DFT results

compound & space group & method & result \\
\hline
Ba2SrPd & Immm & r²SCAN+rVV10 & barium 5d density of states at the Fermi energy per eV per barium atom 0.51; strontium 4d density of states at the Fermi energy per eV per strontium atom 0.41; palladium 4d density of states at the Fermi energy per eV per palladium atom 0.020 \\
In1 Ir6 La12 & No. 204 & DFT (r2SCAN) & lanthanum 5d density of states at the Fermi energy per eV per lanthanum atom 0.67; lanthanum 4f density of states at the Fermi energy per eV per lanthanum atom 0.080; iridium 5d density of states at the Fermi energy per eV per iridium atom 0.32; indium 5s density of states at the Fermi energy per eV per indium atom 0.004; indium 5p density of states at the Fermi energy per eV per indium atom 1.60 \\
Hf1 Mo1 Rh1 Zr1 & No. 99 & DFT (r2SCAN) & hafnium 5d density of states at the Fermi energy per eV per hafnium atom 0.47; zirconium 4d density of states at the Fermi energy per eV per zirconium atom 0.51; molybdenum 4d density of states at the Fermi energy per eV per molybdenum atom 1.28; rhodium 4d density of states at the Fermi energy per eV per rhodium atom 0.56 \\
Nb1 Sb4 V1 & No. 8 & DFT (r2SCAN) & niobium 4d density of states at the Fermi energy per eV per niobium atom 0.28; vanadium 3d density of states at the Fermi energy per eV per vanadium atom 0.42; antimony 5s density of states at the Fermi energy per eV per antimony atom 0.007; antimony 5p density of states at the Fermi energy per eV per antimony atom 0.050 \\
Ge1 Rh1 Sr1 & No. 129 & r²SCAN+rVV10 & strontium 4d density of states at the Fermi energy per eV per strontium atom 0.57; rhodium 4d density of states at the Fermi energy per eV per rhodium atom 0.30; germanium 4s density of states at the Fermi energy per eV per germanium atom 0.049; germanium 4p density of states at the Fermi energy per eV per germanium atom 0.26 \\
Ca6Ge2NS & P21/c & r²SCAN+rVV10 & calcium 3d density of states at the Fermi energy per eV per calcium atom 0.25; germanium 4s density of states at the Fermi energy per eV per germanium atom 0.005; germanium 4p density of states at the Fermi energy per eV per germanium atom 1.58; nitrogen 2p density of states at the Fermi energy per eV per nitrogen atom 0.098; sulfur 3p density of states at the Fermi energy per eV per sulfur atom 0.082 \\
S2 Se2 V3 & No. 12 & DFT (r2SCAN) & vanadium 3d density of states at the Fermi energy per eV per vanadium atom 0.11; selenium 4p density of states at the Fermi energy per eV per selenium atom 0.017; sulfur 3p density of states at the Fermi energy per eV per sulfur atom 0.021 \\
C2 N1 O3 Zr6 & No. 12 & DFT (r2SCAN) & zirconium 4d density of states at the Fermi energy per eV per zirconium atom 0.54; carbon 2p density of states at the Fermi energy per eV per carbon atom 0.059; oxygen 2p density of states at the Fermi energy per eV per oxygen atom 0.076; nitrogen 2p density of states at the Fermi energy per eV per nitrogen atom 0.048 \\
Y3PTe2 & C2/m & r²SCAN+rVV10 & yttrium 4d density of states at the Fermi energy per eV per yttrium atom 0.72; phosphorus 3p density of states at the Fermi energy per eV per phosphorus atom 0.045; tellurium 5s density of states at the Fermi energy per eV per tellurium atom 0.004; tellurium 5p density of states at the Fermi energy per eV per tellurium atom 0.075 \\
Sr5Ru2N6 & C2/c & DFT (r2SCAN) & strontium 4d density of states at the Fermi energy per eV per strontium atom 0.26; ruthenium 4d density of states at the Fermi energy per eV per ruthenium atom 1.18; nitrogen 2p density of states at the Fermi energy per eV per nitrogen atom 0.27 \\
Ge1 Rh6 V1 & No. 123 & DFT (r2SCAN) & vanadium 3d density of states at the Fermi energy per eV per vanadium atom 0.79; rhodium 4d density of states at the Fermi energy per eV per rhodium atom 0.54; germanium 4s density of states at the Fermi energy per eV per germanium atom 0.040; germanium 4p density of states at the Fermi energy per eV per germanium atom 0.17 \\
Au10ZnIn6 & C2/m & DFT (r2SCAN) & gold 5d density of states at the Fermi energy per eV per gold atom 0.072; zinc 3d density of states at the Fermi energy per eV per zinc atom 0.005; indium 5s density of states at the Fermi energy per eV per indium atom 0.13; indium 5p density of states at the Fermi energy per eV per indium atom 0.34 \\
Ti2MnCoRh2Ga2 & P-4m2 & DFT (r2SCAN) & titanium 3d density of states at the Fermi energy per eV per titanium atom 0.47; manganese 3d density of states at the Fermi energy per eV per manganese atom 0.74; cobalt 3d density of states at the Fermi energy per eV per cobalt atom 0.13; rhodium 4d density of states at the Fermi energy per eV per rhodium atom 0.23; gallium 4s density of states at the Fermi energy per eV per gallium atom 0.015; gallium 4p density of states at the Fermi energy per eV per gallium atom 0.14 \\
Au3 Ba2 Ga4 Zn1 & No. 115 & DFT (r2SCAN) & barium 5d density of states at the Fermi energy per eV per barium atom 0.71; gold 5d density of states at the Fermi energy per eV per gold atom 0.11; zinc 3d density of states at the Fermi energy per eV per zinc atom 0.015; gallium 4s density of states at the Fermi energy per eV per gallium atom 0.051; gallium 4p density of states at the Fermi energy per eV per gallium atom 0.73 \\
HfNb2Zn6 & R-3m & DFT (r2SCAN) & hafnium 5d density of states at the Fermi energy per eV per hafnium atom 0.73; niobium 4d density of states at the Fermi energy per eV per niobium atom 0.90; zinc 3d density of states at the Fermi energy per eV per zinc atom 0.016 \\
K2Ta3WO12 & R-3m & DFT (r2SCAN) & tantalum 5d density of states at the Fermi energy per eV per tantalum atom 0.027; tungsten 5d density of states at the Fermi energy per eV per tungsten atom 0.016; oxygen 2p density of states at the Fermi energy per eV per oxygen atom 0.55 \\
Y2Mo2Ge2C & C2/m & DFT (r2SCAN) & yttrium 4d density of states at the Fermi energy per eV per yttrium atom 0.21; molybdenum 4d density of states at the Fermi energy per eV per molybdenum atom 0.51; germanium 4s density of states at the Fermi energy per eV per germanium atom 0.009; germanium 4p density of states at the Fermi energy per eV per germanium atom 0.074; carbon 2p density of states at the Fermi energy per eV per carbon atom 0.054 \\
Au5Zn4In & P4/mmm & DFT (r2SCAN) & gold 5d density of states at the Fermi energy per eV per gold atom 0.054; zinc 3d density of states at the Fermi energy per eV per zinc atom 0.005; indium 5s density of states at the Fermi energy per eV per indium atom 0.21; indium 5p density of states at the Fermi energy per eV per indium atom 0.26 \\
Co1 Mn1 Rh1 Zn1 & No. 216 & DFT (r2SCAN) & manganese 3d density of states at the Fermi energy per eV per manganese atom 0.29; cobalt 3d density of states at the Fermi energy per eV per cobalt atom 0.47; rhodium 4d density of states at the Fermi energy per eV per rhodium atom 0.28; zinc 3d density of states at the Fermi energy per eV per zinc atom 0.013 \\
Ti2V & P21/m & DFT (r2SCAN) & titanium 3d density of states at the Fermi energy per eV per titanium atom 1.02; vanadium 3d density of states at the Fermi energy per eV per vanadium atom 0.80 \\
L12 ScPt₃ & - & DFT (r2SCAN) & scandium 3d density of states at the Fermi energy per eV per scandium atom 0.20; platinum 5d density of states at the Fermi energy per eV per platinum atom 0.80 \\
Y3Zn2Ge4 & C2/m & DFT (r2SCAN) & yttrium 4d density of states at the Fermi energy per eV per yttrium atom 0.66; zinc 3d density of states at the Fermi energy per eV per zinc atom 0.014; germanium 4s density of states at the Fermi energy per eV per germanium atom 0.027; germanium 4p density of states at the Fermi energy per eV per germanium atom 0.21 \\
Ni2 Sr5 & No. 15 & DFT (r2SCAN) & strontium 4d density of states at the Fermi energy per eV per strontium atom 0.52; nickel 3d density of states at the Fermi energy per eV per nickel atom 0.26 \\
Nb2 Ti3 & No. 139 & DFT (r2SCAN) & titanium 3d density of states at the Fermi energy per eV per titanium atom 1.07; niobium 4d density of states at the Fermi energy per eV per niobium atom 0.92 \\